We ran HSE06 on PbHgMn2Cl8 (space group P2/m) and found that its calculated band gap is 3.09 eV.